Ba3Sb2O3 [P63mc] was studied in an optimally tuned hybrid (PBE-based), where its short-range HFX fraction α_SR (tuned) equals 28.8 % and its quadratic spread of the Wannier function used to tune the functional equals 7.04 Å².

chalcopyrite copper gallium disulfide was studied in an optimally tuned hybrid (PBE-based), where its short-range HFX fraction α_SR (tuned) equals 24.9 % and its quadratic spread of the Wannier function used to tune the functional equals 3.65 Å².

Within an optimally tuned hybrid (PBE-based), Cs3Hg2F7 [I4/mmm] is found to have a short-range HFX fraction α_SR (tuned) of 39.0 % and a quadratic spread of the Wannier function used to tune the functional of 0.62 Å².

Within an optimally tuned hybrid (PBE-based), HfSn2S6 [P-3m1] is found to have a short-range HFX fraction α_SR (tuned) of 28.7 % and a quadratic spread of the Wannier function used to tune the functional of 2.34 Å².